DFT results

According to r²SCAN+SOC, electrons in AgIn5Se4S4 (P-42m) (remark: The undoped crystal's own electrons and holes change the coefficient by 10 μV/K or more up to 10¹⁸ per cm³ at 900 K, and the second set's often at heavier doping and lower temperature too. Those values hang on the gap, and on giving electrons and holes the same relaxation time. r2SCAN usually makes a gap too narrow. HSE06 gives these bands a gap of 1.21 eV) has a Seebeck coefficient α for a doping density of 1e+18/cm³ at 900 K of -289 μV K⁻¹, a Seebeck coefficient α for a doping density of 1e+19/cm³ at 900 K of -225 μV K⁻¹ and a Seebeck coefficient α for a doping density of 1e+20/cm³ at 900 K of -87 μV K⁻¹.
At the DFT-r2SCAN level, rhombohedral MgZnSeS (#160) shows a largest longitudinal component of the piezoelectric stress tensor in any direction of 0.22 C/m², a maximum d_33 over all directions of 3.1 pC/N, a maximum shear piezoelectric charge constant of 5.2 pC/N, an abs(d_h) of 0.1 pC/N, a longitudinal g_max of 46.0 mV m/N and a (k_t²)_max of 0.7 %.
According to DFT-r2SCAN, orthorhombic CuAlTiS4 (#74) has an average phonon frequency of the Cu atoms of 137 cm-1, an average phonon frequency of the Al atoms of 258 cm-1, an average phonon frequency of the Ti atoms of 181 cm-1 and an average phonon frequency of the S atoms of 265 cm-1.
According to HSE06+SOC, hexagonal AgCuGa2O4 (#187) has an undoped Seebeck coefficient at 900 K of -567 μV K⁻¹.